{"formula": "tetragonal Hf4SbAs3Bi4", "sg": "I4mm", "xc": "revTPSS", "remark": "doubtful: it includes the strain energy of another functional's geometry", "energy of mixing from HfAsBi and HfSbBi in the P4/nmm structure [meV/atom]": 22.50}